RuAl in #221, defect pair of interstitial oxygen and off-center fluorine substituting for ruthenium, CsCl-type, 108 sites, 2.50 Å separation, no host atom shared as a neighbour, F surrounded by 2 Al and 1 Ru, O by 2 Al and 1 Ru; r2SCAN; nearest O–Al separation 1.78 Å